r2SCAN+D3(BJ) run on ε-InSe in P-6m2, +2.4% uniaxial strain along [0001], other dimensions held finished: minimum optical phonon frequency ω_min at the Γ point (imaginary modes negative) = 13.93 cm⁻¹
r2SCAN run on tetragonal Y2O2ClI in P4mm finished: minimum optical phonon frequency ω_min at the Γ point (imaginary modes negative) = 64.15 cm⁻¹, average κ_L at 300 K = 3.318 W/m·K, κ_ph(300 K) perpendicular to the c axis = 4.763 W/m·K, c-axis phonon thermal conductivity κ_ph at T = 300 K = 0.428 W/m·K, orientation-averaged phonon thermal conductivity at 300 K for isotopically pure material = 3.326 W/m·K
PET-OMat-S (machine-learned potential) run on LiPd2Cu9 in P-3m1 finished: minimum optical phonon frequency ω_min at the Γ point (imaginary modes negative) = 84.45 cm⁻¹
PBEsol run on tetragonal Mg3Zn2O5 in I4/mmm, at 3 GPa finished: minimum optical phonon frequency ω_min at the Γ point (imaginary modes negative) = 113.9 cm⁻¹, average κ_L at 300 K = 15.37 W/m·K, κ_ph(300 K) perpendicular to the c axis = 17.04 W/m·K, orientation-averaged phonon thermal conductivity at 300 K for isotopically pure material = 15.76 W/m·K
PBEsol run on monoclinic Zn5S3Te2 in C2, -3% uniaxial strain along [010] finished: minimum optical phonon frequency ω_min at the Γ point (imaginary modes negative) = 72.34 cm⁻¹
MACE-MPA-0 (machine-learned potential) run on monoclinic Al2BiSbTe4 in P2/m, at 2 GPa (remark: doubtful: it relaxed to a cell whose proportions differ from the given one's by over 8%) finished: minimum optical phonon frequency ω_min at the Γ point (imaginary modes negative) = -64.47 cm⁻¹
PBEsol run on rhombohedral SrIrZn2 in R3m finished: minimum optical phonon frequency ω_min at the Γ point (imaginary modes negative) = 66.12 cm⁻¹
PBEsol run on tetragonal WAgGa in P4/nmm finished: minimum optical phonon frequency ω_min at the Γ point (imaginary modes negative) = 65.39 cm⁻¹, 300 K lattice-scattering resistivity in the basal plane = 27.62 μΩ-cm, c-axis electron-phonon resistivity at 300 K = 61.12 μΩ-cm, λ_ep = 0.260, conduction-electron mean free path at 300 K = 9.900 nm
PBEsol run on orthorhombic MgCuZn2 in Cmmm (remark: doubtful: it relaxed to a cell whose proportions differ from the given one's by over 8%) finished: minimum optical phonon frequency ω_min at the Γ point (imaginary modes negative) = 109.1 cm⁻¹
r2SCAN run on tetragonal SrGeSSe in P4/mmm finished: minimum optical phonon frequency ω_min at the Γ point (imaginary modes negative) = -204.4 cm⁻¹
PBEsol run on monoclinic Ba2CaNbO6 in C2/m finished: minimum optical phonon frequency ω_min at the Γ point (imaginary modes negative) = 45.44 cm⁻¹
r2SCAN run on cubic NiAlGe in F-43m, +0.8% uniaxial strain along [110] finished: minimum optical phonon frequency ω_min at the Γ point (imaginary modes negative) = 207.6 cm⁻¹
MACE-MPA-0 (machine-learned potential) run on monoclinic CdV2Te4 in C2/m, on the lattice of MgV2Te4 finished: minimum optical phonon frequency ω_min at the Γ point (imaginary modes negative) = 47.23 cm⁻¹
PET-OMat-S (machine-learned potential) run on monoclinic Cu5In in C2/m, +3% biaxial strain in the (001) plane finished: minimum optical phonon frequency ω_min at the Γ point (imaginary modes negative) = 66.35 cm⁻¹
r2SCAN run on tetragonal Be5Se2Te3 in I-4m2, at 12 GPa finished: minimum optical phonon frequency ω_min at the Γ point (imaginary modes negative) = 73.67 cm⁻¹, average κ_L at 300 K = 57.73 W/m·K, κ_ph(300 K) perpendicular to the c axis = 67.16 W/m·K, orientation-averaged phonon thermal conductivity at 300 K for isotopically pure material = 82.99 W/m·K
PET-OMat-S (machine-learned potential) run on tetragonal SrMgCuSi2 in I-4m2 finished: minimum optical phonon frequency ω_min at the Γ point (imaginary modes negative) = 106.0 cm⁻¹
GAM run on antiperovskite Ca3SnO in Pm-3m (remark: doubtful) finished: minimum optical phonon frequency ω_min at the Γ point (imaginary modes negative) = 124.7 cm⁻¹
PBEsol run on monoclinic Ag2BiAsO6 in C2, +1.2% uniaxial strain along [100] finished: minimum optical phonon frequency ω_min at the Γ point (imaginary modes negative) = 67.63 cm⁻¹
r2SCAN run on orthorhombic BiPO4 in Cmcm, at 2 GPa finished: minimum optical phonon frequency ω_min at the Γ point (imaginary modes negative) = -37.60 cm⁻¹, mean high-frequency relative permittivity = 3.977, orientationally averaged refractive index in the long-wavelength limit = 1.994
HSE06 run on monoclinic TlSbF4 in C2, -2% biaxial strain in the (001) plane finished: minimum optical phonon frequency ω_min at the Γ point (imaginary modes negative) = 39.49 cm⁻¹
PET-OMAD-S (machine-learned potential) run on trigonal InAl5As3P3 in P3m1, -3% biaxial strain in the (0001) plane finished: minimum optical phonon frequency ω_min at the Γ point (imaginary modes negative) = 34.75 cm⁻¹
PBEsol run on L11 PtCu in R-3m, +3% biaxial strain in the (11-20) plane finished: minimum optical phonon frequency ω_min at the Γ point (imaginary modes negative) = 96.23 cm⁻¹
PBEsol run on cubic MgYCu2 in Fm-3m finished: minimum optical phonon frequency ω_min at the Γ point (imaginary modes negative) = 83.69 cm⁻¹, conduction-electron mean free path at 300 K = 3.898 nm
r2SCAN run on Ba3Sc4O9 in R3, on the lattice of Ba3Lu4O9 finished: minimum optical phonon frequency ω_min at the Γ point (imaginary modes negative) = 34.64 cm⁻¹, mean high-frequency relative permittivity = 4.239, orientationally averaged refractive index in the long-wavelength limit = 2.059, birefringence Δn (n_e − n_o) = 0.056
PBEsol run on orthorhombic Ca2Cd2AsS2Cl in Imm2 finished: minimum optical phonon frequency ω_min at the Γ point (imaginary modes negative) = -28.53 cm⁻¹
PET-MAD-S 1.6+D3(BJ) (machine-learned potential) run on orthorhombic AsF3 in Pna21, at 1.5 GPa finished: minimum optical phonon frequency ω_min at the Γ point (imaginary modes negative) = 13.56 cm⁻¹
PBEsol run on hexagonal Zr3Ti3Ge2As in P-62m finished: minimum optical phonon frequency ω_min at the Γ point (imaginary modes negative) = 138.8 cm⁻¹
HSE06 run on orthorhombic TiAl2 in Cmmm, +4.5% shear strain between [100] and [001] finished: minimum optical phonon frequency ω_min at the Γ point (imaginary modes negative) = 222.3 cm⁻¹
r2SCAN run on trigonal GePb10C in P3m1 finished: minimum optical phonon frequency ω_min at the Γ point (imaginary modes negative) = 11.86 cm⁻¹
PBEsol run on Ba2RuAlO6 in Fm-3m, +3% shear strain between [110] and [001] (remark: not the ground state) finished: minimum optical phonon frequency ω_min at the Γ point (imaginary modes negative) = 130.8 cm⁻¹
rVV10 run on Pd2PtSn in P4/mmm, -4.5% biaxial strain in the (001) plane, other dimensions held finished: minimum optical phonon frequency ω_min at the Γ point (imaginary modes negative) = 107.3 cm⁻¹
PBEsol run on SrSc2S4 in I422 finished: minimum optical phonon frequency ω_min at the Γ point (imaginary modes negative) = 49.22 cm⁻¹, mean high-frequency relative permittivity = 5.848, orientationally averaged refractive index in the long-wavelength limit = 2.418, birefringence Δn (n_e − n_o) = 0.214